Simulation summary

DD-RSH-CAM predicts that Ce on Zn's site in MgZnO2 [Pmc21] (an ordered alloy) has a distance from the Ce atom to its nearest neighbour, O (charge +2) of 2.08 Å, a displacement of the Ce atom from the lattice site (charge +2) of 0.13 Å, a distance from the Ce atom to its nearest neighbour, O (charge +1) of 2.21 Å and a displacement of the Ce atom from the lattice site (charge +1) of 0.07 Å.
HSE06 predicts that iron on the silicon site in zircon-type ZrSiO$_{4}$ (remark: this method missed its lab check on levels) has an emission width at 300 K (electron capture at charge 0) of 0.89 eV.
CCSD(T)//ωB97X-D3(BJ) predicts that the EI fragmentation CoCl(CO)$_{3}$ + e⁻ → [CO]⁺ + CoCl(CO)$_{2}$ + 2e⁻ (gas phase) (remark: not checked against measurements; some of this molecule's thresholds have a large triples correction; a ground state's spin is unsure) has a thermochemical threshold energy at 0 K of 15.05 eV.
LAK on r²SCAN geometries predicts that an O atom (bonded to 4 In; 3.53 Å from the defect) at interstitial H (charge +1; as a hydroxyl; nearest metals In at 2.5 Å, In at 2.6 Å, In at 2.6 Å, In at 2.7 Å and In at 3.2 Å) in amorphous In-Ga-Zn oxide (In:Ga:Zn = 10:1:1) (remark: such values missed their lab check; a learned potential made the glass; the sign means little, as η is near 1) has a quadrupole coupling C_Q of ¹⁷O of -2.18 MHz.
r²SCAN+rVV10 gives the reaction N-H* + GaCl3 → N-GaCl2* + HCl (first ligand exchange) on (10-10) surface of GaN with one NH$_{2}$ group on each outermost gallium atom and one hydrogen atom on each outermost nitrogen atom (cell area 0.99 nm²) a length of the new Ga-N bond in the product of 1.85 Å.
r²SCAN molecular dynamics predicts that one impact of a neutral 50 eV Ne atom on bare m-HfO$_{2}$(-111) surface (normal incidence, aimed 0.1 Å from the highest Hf atom, on a line passing 1.69 Å from O at the top and 0.10 Å from Hf 0.9 Å below the top, slab at 0 K) (remark: not checked against measurements; the pseudopotentials make the closest collision's repulsion too high; the total energy wasn't well conserved; one trajectory, not a mean) has a kinetic energy of the reflected Ne of 32.31 eV and a share of its energy that the reflected Ne keeps of 64.6 %.
HSE06 on r²SCAN geometries gives AlAs (F-43m) with C replacing 3.12% of the As atoms (6.8×10²⁰ cm⁻³) (without spin-orbit coupling, periodic arrangement of neutral dopant atoms, undoped bulk r2SCAN cell dimensions) (remark: not checked against measurements) a dopant scattering potential for holes (rms matrix element times cell volume, between states 0.55 Å⁻¹ apart and 0.17 eV from the band edge) of 58 eV Å³.
collision-limit rate theory on PBE0-D3(BJ)//ωB97X-D3(BJ) predicts that the gas-phase formation of ScH$_{2}$Cl and AlH$_{2}$Cl from ScHCl$_{2}$ and AlH$_{3}$ via ligand exchange (remark: not checked against measurements; no saddle was found, and the real rate may be far lower; the pair may be trapped as a complex) has a log10 of an upper bound on the rate constant in cm³ molecule⁻¹ s⁻¹ (100 °C, high-pressure limit) of -18.0, a log10 of an upper bound on the rate constant in cm³ molecule⁻¹ s⁻¹ (200 °C, high-pressure limit) of -16.0, a log10 of an upper bound on the rate constant in cm³ molecule⁻¹ s⁻¹ (300 °C, high-pressure limit) of -14.7 and a log10 of an upper bound on the rate constant in cm³ molecule⁻¹ s⁻¹ (400 °C, high-pressure limit) of -13.7.
B3LYP-D4/C-PCM gives the third transition state in the aqueous cleavage of the Zr-O bond of Zr(OH)3-OSi(OH)3 (a cluster model of a silicate of Zr) by H2O2 (keeping its O-O bond) (3 further explicit waters, etchant at 1 mol/L, a path on which the metal first binds the new group; at this point: 2 H transfers) a Zr-O distance (bond to the leaving group) of 2.055 Å and a magnitude of the imaginary frequency of 524 cm-1.
r²SCAN+rVV10 gives a near-interface Si dangling bond with three Si back-bonds at Al$_{2}$O$_{3}$/Si(001) (0.5 Å into the Si from interface 2, the lower (001) face of Si against Al2O3, total charge 0, reaction: among the atoms of Si-Cl + H2O, a step that breaks Si-Cl, Al-O and O-H and forms Si-O, Al-Cl and O-H) (remark: one path at one site in one model; the products have a lower arrangement; not checked against measurements) a reaction energy (final less initial state) of -0.57 eV.
r2SCAN predicts that vacancy-mediated migration of osmium in molybdenum [Im-3m, No. 229] (substitutional on the Mo site, paired with V_Mo) (remark: not checked against measurements) has a migration barrier (in all three dimensions) of 1.43 eV, a top of the highest hop in which the guest moves (above the lowest guest-vacancy pair) of 1.43 eV and a solute-vacancy binding energy (positive if they attract) of 0.42 eV.
r²SCAN+rVV10//rev-vdW-DF2 predicts that BNH$_{3}$F$_{3}$(cr) (Pbca molecular crystal, 8 f.u. per primitive cell) (remark: the same calculation in rev-vdW-DF2 missed its lab check on differences between like compounds; the molecule's bonding changes as it leaves the crystal) has a static sublimation energy (no vibrations) of 132.0 kJ/mol and a sublimation enthalpy at 298 K of 125.9 kJ/mol.